Simulation summary

1. Si-I, interstitial vanadium atom, charge 0, spin 5/2, about Td symmetry, nucleus: Si with 4 Si at 2.31 to 2.35 Å, 4.8 Å from the atom with the most spin, mean of 4 alike: r2SCAN on HSE06 geometries (remark: the ground state is unsure; the isotropic part lacks core polarization) ²⁹Si isotropic hf coupling (A_xx + A_yy + A_zz)/3 -3.01 MHz, axial component b of the ²⁹Si hyperfine tensor (A∥ = a + 2b) -0.01 MHz
2. bare ruthenium(0001), (1,3-cyclohexadiene)(p-cymene)ruthenium adsorbed on a full inhibitor layer of aniline (bound by aniline → C6H6N* + ½ H2; 1.9 per nm²), less one molecule per cell,, surface cell area 1.57 nm², p = 10 Pa: transition-state theory on optB88-vdW//r2SCAN+rVV10 (remark: not checked against measurements; crowded by its periodic images; with estimated vibrations) log10(θ) at adsorption-desorption equilibrium for the intact molecule, 250 °C, reactions ignored 0.0
3. P42/nmc-phase HfO2 with 12.5% Y and 6.25% Ce cation substitution, compensated by vacancies on 3.12% of the O sites, zero stress, one Hf26Y4Ce2O62 special quasirandom structure (SQS): PBEsol (remark: the same calculation in r2SCAN+rVV10 missed its lab check; the tetragonal cell is distorted, and is tetragonal only on average; linear only in small fields; functionals disagree widely) direction-averaged clamped-strain static permittivity 40.4, smallest principal component of the clamped static dielectric tensor 23.8, middle eigenvalue of the static dielectric tensor at fixed strain 36.9, largest principal low-frequency dielectric constant, clamped (fixed strain) 60.6
4. chlorine-terminated germanium (111) with one Ge-Cl bond per top-layer atom, etch step (*Ge)3GeCl + H2O(g) + H2O(g) → (*Ge)3Ge(OH) + HCl(g) + H2O(g) (H2O replacing Cl, with a second H2O as the proton's relay), computational cell spanning 1.25 nm² in the surface plane: HSE06-D3(BJ)//r2SCAN+rVV10 (remark: not checked against measurements) total binding energy of the two coadsorbed reactants relative to the free molecules and surface (negative if bound) -0.44 eV, ΔE_rxn with reactants and products at infinite separation 0.62 eV, ΔE_rxn from isolated reactants to adsorbed products (before desorption) -0.05 eV, combined desorption energy of the two volatile products 0.66 eV
5. gaseous HfCl(NH3)⁺, cation of: amminechlorohafnium: ωB97M-V//ωB97X-D3(BJ) (remark: spin-contaminated) 2S+1 (ground state) 1
6. glassy InGaZnO4, Zn atom (bonded to 5 O; 3.67 Å from the defect) at an O vacancy (charge 0; the missing O was bonded to 2 In and 2 Ga; nearest metals In at 1.6 Å, Ga at 2.0 Å, Ga at 2.4 Å, In at 2.6 Å and Zn at 2.9 Å): HSE06 on r2SCAN geometries (remark: such values missed their lab check; a learned potential made the glass) ⁶⁷Zn quadrupolar coupling constant C_Q 20.5 MHz
7. Cu2O(100) with 5.6 bridging OH per nm² (a model of copper's native oxide), bis(ethylcyclopentadienyl)ruthenium adsorbed on a full inhibitor layer of acetic acid (bound by AcOH + OH* → C2H3O2* + H2O; 5.6 per nm²), 1.43 nm² cell: transition-state theory on optB88-vdW//r2SCAN+rVV10 (remark: not checked against measurements; with estimated vibrations) log10[k_des,mol (s⁻¹)] at 150 °C 10.0, log10[k_des,mol (s⁻¹)] at 250 °C 11.6, log10[k_des,mol (s⁻¹)] at 350 °C 12.6
8. pristine α-Al2O3(0001), ordered monolayer of the alcohol C4H10O (R-OH → RO* + H*, R = butyl, H* on a surface anion): r2SCAN+rVV10 on rev-vdW-DF2 geometries (remark: not checked against measurements; a small difference, which magnifies errors; at one density or more, protons moved, so the layer isn't quite the equation's product; at one density or more, a surface atom has sunk, which raises the work function, and another form may be as low) reaction energy per additional molecule as coverage goes from 2.56 to 3.41 nm⁻² (negative if favourable) -2.0 eV, reaction energy per additional molecule as coverage goes from 3.41 to 5.11 nm⁻² (negative if favourable) -1.7 eV
9. gas-phase reaction Fe(CO)4(SMe2) → Fe(CO)4 + Me2S: r2SCAN-D4//PBE0-D3(BJ) (remark: this method missed its lab check; a ground state's spin is unsure) BDE at 298 K 138.1 kJ/mol
10. WSi2 in I4/mmm, Li(Si) center: r2SCAN Bader charge on Li 0.82 e, magnetic moment on the Li atom 0.0 μ_B, Ω_rel 0.3 Å3, minimum Li-Si distance 2.47 angstrom, minimum Li-W distance 2.67 angstrom
11. free-standing (010) slab of monoclinic (P21/c) HfO2 with 6 cation layers, each surface carrying 1 added HCl per 26 Å²: PBEsol on r2SCAN+rVV10 geometries (remark: not checked against measurements) surface energy γ (mean of both faces, relative to the crystal and free HCl at 0 K) 0.7 J m⁻², E_form from bulk monoclinic P21/c and free molecular HCl at 0 K 202.3 meV per cation, ΔE per adsorbed HCl with respect to the clean film (negative when adsorption is favored) -1.217 eV
12. wurtzite AlN, Ge(Al)-H(i) pair, charge 0, atom: Ge with 1 H at 1.71 Å and 4 N at 1.90 to 2.00 Å, part of the defect: r2SCAN ground-state q_Bader(Ge) 2.01 e
13. Al_Ga with added F near the a-Al2O3/a-InGaZnO4 interface, 6.3 Å into the a-InGaZnO4 from interface 1: TASK (remark: one site in one model; the glass itself may hold the carrier; the same calculation in HSE06 missed its lab check) (0/-1) charge transition level above the VBM of amorphous InGaZnO4 0.00 eV
14. regular Si-N bond near the interface of nitrided SiO2 on Si(001), 1.5 Å into the amorphous SiO2 from interface 1, total charge 0, reaction: Si-N + HF → Si-F + H-N: RPBE (remark: one path at one site in one model; may include a change elsewhere in the stack; not checked against measurements) forward reaction barrier 0.56 eV, reverse barrier 1.11 eV, ΔE_rxn -0.55 eV
15. LaIr2As2 in P4/nmm, r2SCAN structure: LAK ρλ along the a axis at constant λ 18.0 ×10⁻¹⁶ Ω m², product of bulk resistivity and electron mean free path for current along c, with constant mean free path 31.3 ×10⁻¹⁶ Ω m², resistivity × mean free path (constant MFP, based on direction-averaged conductivity) 20.9 ×10⁻¹⁶ Ω m²
16. inward diffusion of O at the Al/Sc-terminated Al3Sc(111) surface, the most weakly bound atom of an adsorbed layer of 4.6 O atoms/nm² (4 per cell), with the others left on the surface, from its most stable site up to 2.15 Å deep to that 2.15 to 4.3 Å deep: BEEF-vdW + harmonic transition-state theory on rescaled rev-vdW-DF2 geometries and vibrations (remark: not checked against measurements; a lower route may have been missed) log₁₀ rate constant (s⁻¹) at 200 °C 0.6, log₁₀ rate constant (s⁻¹) at 300 °C 2.8, log₁₀ rate constant (s⁻¹) at 400 °C 4.3